DFT-HSE06 predicts that KTb2I7 (C2/m) (remark: 4f levels left out) has a calculated energy gap of 2.89 eV. DFT-HSE06 gives Be2Ge2AsP3 (C2) a calculated energy gap of 1.46 eV.